Computed values

Within scalar-relativistic ωB97M-V, the Ta + Pb system (two neutral atoms in free space) (lowest electronic state obtained, classical binary collision, repulsive part of the potential only, energy in the centre-of-mass frame) (remark: not checked against measurements) is found to have a MTCS at 100 eV of 5.97 Å², a MTCS at 300 eV of 3.89 Å², a MTCS at 1000 eV of 2.28 Å² and a MTCS at 3000 eV of 1.33 Å².
Substitutional scandium on the hafnium site neighboring substitutional fluorine on the oxygen site (Sc_Hf–F_O) in monoclinic HfO2 [P21/c, No. 14] (charge +1, spin 1/2, on the O site with 3 Hf at a mean 2.08 Å, about C1 symmetry, nucleus: Sc with 6 O at 2.09 to 2.21 Å and 1 F at 2.19 Å, part of the defect, 2.16 Å from the atom with the most spin) was studied in PBEsol on HSE06 geometries (remark: not checked against measurements), where its CQ(⁴⁵Sc) equals -17.4 MHz.
A vacancy on the oxygen sublattice neighboring a silicon-on-hafnium antisite defect (V_O–Si_Hf) in HfSiO4 [I41/amd, No. 141] (charge -1, spin 1/2, about C1 symmetry, nucleus: O with 1 Si at 1.61 Å and 1 Hf at 2.16 Å, 2.38 Å from the atom with the most spin) was studied in r2SCAN on HSE06 geometries (remark: in a test radical the isotropic part was over 25% off the all-electron value), where its ¹⁷O Fermi contact term equals -95.9 MHz and its anisotropic ¹⁷O hyperfine coupling constant b (A∥ = a + 2b) equals -8.25 MHz.
Within LDA, polar Pca2₁ orthorhombic Hf0.5Zr0.5O2 (+1% biaxially strained (011) film, disorder represented by a single Hf16Zr16O64 SQS, concerted polarization flip via Pbcm as the oxygens pass between cations from one side of their plane to the other) (remark: not checked against measurements) is found to have a ΔEsw (switching barrier) of 150.7 meV per formula unit and a half the switched polarization along c of 67.6 μC/cm2.
Within rev-vdW-DF2 with HSE06 band edges, Sb on Se's site in Ge4Se3S [P-1] (an ordered alloy, on the 2i site with 3 Ge neighbours at a mean 2.57 Å, with the pure elements as reservoirs) (remark: not checked against measurements) is found to have an E_form (EF at midgap) of 1.32 eV and a ground-state defect charge for EF − EV = Eg/2 of -1 e.
Within r2SCAN+rVV10 on rescaled rev-vdW-DF2 geometries, I in place of one Ti atom 4.2 Å below the TiN(100) surface (remark: the same calculation in rev-vdW-DF2 missed its lab check on pure metals) is found to have an energy to replace one titanium atom with iodine, referred to gaseous HI less half a molecule of H2 and to solid titanium of 11.99 eV.
Within HSE06, substitutional chlorine on the oxygen site neighboring substitutional calcium on the aluminum site (Cl_O–Ca_Al) in alpha-Al2O3 [R-3c, No. 167] (charge +2, spin 1, about C1 symmetry, nucleus: O with 3 Al at 1.85 to 1.93 Å, 1 Ca at 2.09 Å and 1 O at 2.11 Å, 2.11 Å from the atom with the most spin) is found to have a smallest-magnitude principal value of the ¹⁷O hyperfine tensor of -8.08 MHz, a ¹⁷O A-tensor eigenvalue of intermediate magnitude of -8.22 MHz, a ¹⁷O HFC principal value Aii (greatest in magnitude) of -98.7 MHz and a core contribution to the ¹⁷O Fermi contact term of 25.0 MHz.
Interstitial lithium neighboring substitutional tin on the silicon site (Li_i–Sn_Si) in α-quartz SiO2 (charge 0, spin 1/2, about C1 symmetry, nucleus: Li with 4 O at 1.83 to 2.00 Å and 1 Si at 2.59 Å, part of the defect, 2.9 Å from the atom with the most spin) was studied in PBEsol on HSE06 geometries, where its ⁷Li isotropic hyperfine coupling constant equals 1.69 MHz, its anisotropic ⁷Li hyperfine constant b (A∥ = a + 2b) equals 0.87 MHz, its ⁷Li quadrupolar coupling constant CQ equals -0.14 MHz and its Voronoi spin population of the atom equals 0.003 electrons.
A vacancy on the aluminum sublattice neighboring substitutional nitrogen on the oxygen site (V_Al–N_O) in rhombohedral AlLaO3 (lowest-energy structure taken separately for each charge) was studied in HSE06 (remark: rough, as the host's stress is far from linear; not checked against measurements), where its P_min (q = +2, EF at VBM), lowest principal value of the elastic dipole tensor Pij (P > 0 for expansion) equals 5.1 eV, its second-largest principal value of the elastic dipole tensor Pij at q = +2 with the Fermi level at the valence band edge (positive sign for expansion) equals 9.5 eV and its largest principal value of the elastic dipole tensor in charge state +2 with the Fermi level at the VBM (positive for lattice expansion) equals 14.9 eV.
Within r2SCAN+rVV10, an individual Zn atom on the (110) surface of W (remark: this method missed its lab check on metal adatoms) is found to have an adsorption energy referenced to the isolated gas-phase atom (negative if bound) of -1.996 eV.
Within r2SCAN, an O atom (bonded to 2 In and 2 Ga; 3.36 Å from the defect) at an O vacancy holding one H (charge +1; as H on metal; the missing O was bonded to 1 In and 2 Ga; nearest metals Ga at 1.7 Å, In at 2.1 Å, Ga at 2.3 Å, Ga at 3.2 Å and Ga at 3.4 Å) in non-crystalline In-Ga oxide of metal composition In:Ga = 1:5 (remark: not checked against measurements; a learned potential made the glass; without the cell's charged background, about 0.2 eV higher per unit of positive charge; with the core hole its sign may differ) is found to have an initial-state ΔBE(O 1s) vs. the O mean in the defect-free film of 0.55 eV and a defect-induced initial-state shift in the O 1s binding energy of the same atom of -0.01 eV.
Within rev-vdW-DF2, NO(ads) on Ni2Al3(10-11) with Al termination (remark: this method missed its lab check on binding energies) is found to have a harmonic Gibbs free energy of adsorption at 10 Pa and 200 °C of -2.89 eV, a harmonic Gibbs free energy of adsorption at 10 Pa and 300 °C of -2.63 eV and a harmonic Gibbs free energy of adsorption at 10 Pa and 400 °C of -2.37 eV.
Within RPBE//rev-vdW-DF2, the reaction H2O* → OH* + H* on Ir(211) precovered with 9.1 O per nm² (1.09 nm² cell) (remark: the layer rearranges into a lower form than its reference; the layer rearranges into a higher form than its reference, and a lower one may exist; the layer has a lower arrangement that the search missed; the search may have missed a lower arrangement of the layer) is found to have a reverse Ea relative to isolated adsorbed products of 0.67 eV.
Within ωB97M-V//ωB97X-D3(BJ), the bimolecular gas-phase exchange SiCl3CH2CH3 + Zn(C2H5)2 → SiCl2(CH2CH3)2 + Zn(C2H5)Cl (remark: not checked against measurements) is found to have a ΔHr(T = 298 K) of -86.0 kJ/mol, a molar Gibbs energy change on reaction at 100 °C and a pressure of 1 bar of -79.6 kJ/mol, a molar Gibbs energy change on reaction at 200 °C and a pressure of 1 bar of -77.9 kJ/mol, a molar Gibbs energy change on reaction at 300 °C and a pressure of 1 bar of -76.1 kJ/mol and a molar Gibbs energy change on reaction at 400 °C and a pressure of 1 bar of -74.4 kJ/mol.
Within PBEsol ΔSCF on HSE06 geometries, a Si atom (bonded to 4 O at 1.53 to 1.69 Å; 1.5 Å from the defect's centre; 4.0 Å into the amorphous SiO2 from the interface) at an O dangling bond (backed by one Si) (charge -1; 5.5 Å into the amorphous SiO2 from the interface) in a stack of SiO2-capped Si0.5Ge0.5(001) pseudomorphically strained to silicon (remark: atoms' shifts narrowly missed their lab check; one small model of the interface; the alloy is an ordered stand-in; the frozen core made Si's shifts 12% too large in test molecules; includes this model's interface dipole) is found to have a shift in the silicon 2p core-electron binding energy from its mean inside the pristine Si0.5Ge0.5 of 0.91 eV, an initial-state part of ΔEB(Si 2p) w.r.t. the mean EB of interior sites in Si0.5Ge0.5 with the defect absent of -1.48 eV and a core-hole screening term in the silicon 2p photoemission shift from the mean line inside the Si0.5Ge0.5 before the defect is introduced of 2.39 eV.
electron attachment to an isolated Mn(CF3)(CO)5 molecule with dissociation into neutral Mn(CO)5 and the CF3⁻ anion was studied in r2SCAN-D4//ωB97X-D3(BJ) (remark: not checked against measurements), where its Eth (thermochemical, 0 K) equals 0.71 eV.
Within rev-vdW-DF2, NbBr5 adsorbed on Si-terminated NbSi2(10-12) precovered with 7.8 Cl per nm² (1.53 nm² cell) (remark: the surface itself rearranges; an adsorbed state may be short-lived; the layer has a lower arrangement that the search missed) is found to have a longest Nb-Br bond length in the adsorbate of 2.49 Å.
the reaction SiHF3* → SiHF2* + F* on Si-terminated ZrSi2(021) (axes c < a < b) was studied in r2SCAN+rVV10//rev-vdW-DF2 (remark: the same calculation in rev-vdW-DF2 missed its lab check; DFT didn't follow the whole path), where its activation energy (Ea) relative to the adsorbed reactant state equals 0.45 eV and its transition-state energy referenced to the vapour-phase reactant equals 0.21 eV.
Within r2SCAN with semicore states, an O atom (bonded to 4 Zn at 1.90 to 2.07 Å) in non-crystalline Ga-Zn oxide of metal composition Ga:Zn = 1:2 (no defects, quench #6) (remark: such values missed their lab check; a learned potential made the glass) is found to have a ¹⁷O NMR quadrupolar coupling parameter C_Q of 1.52 MHz.
Within HSE06, O_i near the Al2O3/GaN(0001) interface (5.9 Å into the GaN from interface 1, the Ga face, (0001), of GaN against Al2O3, bonded to 4 Ga at charge +2, bonded to 3 Ga + 1 N at charge 0) (remark: one site in one model; includes a wider rearrangement of the stack; the defect moves or rebonds away from this site; this method missed its lab check) is found to have a defect level (+1/0) above EV of a-Al2O3 of 1.94 eV and a (+1/0) charge transition level below the CBM of amorphous Al2O3 of 3.50 eV.
A C atom (in C4H10AlO; bonded to H, O and 2 C) of the adsorbed product of the step Si-H* + AlMe2(OiPr) → Si-AlMe(OiPr)* + CH4 on Si0.5Ge0.5(100)-(2×1), with one H on each dimer atom (coverage 0.82 per nm²) was studied in r2SCAN ΔSCF on r2SCAN+rVV10 geometries (remark: its lab check passed, but had no case like this; one random arrangement of the alloy; the product may have lower forms), where its C 1s binding energy (referenced to the vacuum level of the adsorbate-free surface, calibrated to one measured line) equals 290.85 eV.
An O atom (neighbours Ga at 1.85 Å (which has 4 O), Zn at 1.91 Å (4 O), Zn at 2.04 Å (4 O), Zn at 2.09 Å (4 O)) in non-crystalline Ga-Zn oxide of metal composition Ga:Zn = 1:5 (no defects, quench #5) was studied in LAK ΔSCF on r2SCAN geometries (remark: not checked against measurements; a learned potential made the glass), where its O 1s core-level shift (CLS) from the mean O binding energy in the pristine film equals 0.41 eV.
magnesium on the gallium site near the interface of Si3N4 on polar-face Al0.25Ga0.75N (in Al0.25Ga0.75N, 3.1 Å from the metal-polar Al0.25Ga0.75N(0001)/Si3N4 interface (no. 1)) was studied in TASK (remark: one site in one model; shallow levels aren't counted), where its charge state stable throughout the band gap of Al0.25Ga0.75N equals -1 e.
An O atom (in C6H14O3V; bonded to V) of the adsorbed product of the step Si-H* + VO(OiPr)3 → Si-VO(OiPr)2* + iPrOH on H–Si(100)(2×1) with one Si–H bond per dimer atom (0.85 nm⁻² coverage) was studied in r2SCAN ΔSCF on r2SCAN+rVV10 geometries (remark: not checked against measurements; the product may have lower forms), where its initial-state part of the O 1s shift (relative to O bonded to V in gaseous VO(OiPr)3) equals 0.47 eV.